Calculated properties

With PBEsol (partly with r2SCAN force constants) + T-matrix and Boltzmann transport, we obtain for a Br atom occupying an O lattice site (Br_{O}) in beta-gallium(III) oxide in C2/m (3-fold O site, two of its bonds to octahedral Ga, q = +1, without phonon-carrier scattering, defect density 1e20 cm⁻³) (remark: the same calculation in r2SCAN missed its lab check on dopants that give free carriers) a mean inverse phonon lifetime at 1.5 THz from the defect mass difference alone of 0.47 ns⁻¹, a mean inverse phonon lifetime at 2 THz from the defect mass difference alone of 2.2 ns⁻¹, a mean inverse phonon lifetime at 3 THz from the defect mass difference alone of 33 ns⁻¹, a mean inverse phonon lifetime at 4 THz from the defect mass difference alone of 26 ns⁻¹ and a mean inverse phonon lifetime at 6 THz from the defect mass difference alone of 26 ns⁻¹.
With PBEsol (partly with r2SCAN force constants) + T-matrix and Boltzmann transport, we obtain for a W atom occupying a C lattice site (W_{C}) in 4H-silicon carbide in P6₃mc (polytype 4H, h site, charge q = +2, relaxed off-site into a configuration resembling W_i–V_C, free-carrier scattering omitted, defect density 1e20/cm³) (remark: the same calculation in r2SCAN missed its lab check on dopants that give free carriers; from a small supercell, whose images affect the defect strongly) a mean inverse phonon lifetime at 2 THz from the defect mass difference alone of 5.2 ns⁻¹, a mean inverse phonon lifetime at 3 THz from the defect mass difference alone of 73 ns⁻¹, a mean inverse phonon lifetime at 4 THz from the defect mass difference alone of 770 ns⁻¹, a mean inverse phonon lifetime at 6 THz from the defect mass difference alone of 110 ns⁻¹, a mean inverse phonon lifetime at 8 THz from the defect mass difference alone of 61 ns⁻¹ and a mean inverse phonon lifetime at 12 THz from the defect mass difference alone of 88 ns⁻¹.
Calculations on an Y atom occupying a Ga lattice site (Y_{Ga}) in indium gallium zinc oxide (ZnInGaO₄) in R3m (ordered host, 1×10²⁰ defects per cm³ in charge state 0) with r2SCAN + T-matrix and Boltzmann transport (remark: this method missed its lab check; the real, disordered material conducts heat much less well) yield a mean inverse phonon lifetime at 1.5 THz from the defect mass difference alone of 0.045 ns⁻¹.